Task: estimate the PBEsol result for Mo2TaZr2Hf (Imm2) (+3% biaxial (001) strain at constant perpendicular cell length).
Answer: density of states N(E) averaged over approximately EF ± 0.2 eV 1.184 states/eV per atom, ΔE vs. the undeformed cell 33.13 meV per atom and mean in-plane stress σ∥ (positive = tensile) 8.754 GPa

Task: estimate the PBE result for TiHf4C2N3 (R3m) (under uniaxial strain of -0.75% in the [0001] direction).
Answer: density of states N(E) averaged over approximately EF ± 0.2 eV 0.250 states/eV per atom

Q: What does MS2 give for a sheet of HfVSe4 (+4% biaxial strain in its plane)?
A: The density of states N(E) averaged over approximately EF ± 0.2 eV is 0.272 states/eV per atom, the spin polarization near the Fermi level is 66.25 % and the highest spin magnetic moment among all atomic sites is 1.343 μ_B.

Task: estimate the PBE result for CdMg2Cu3Sb4 (P-42m) (2 GPa).
Answer: density of states N(E) averaged over approximately EF ± 0.2 eV 0.369 states/eV per atom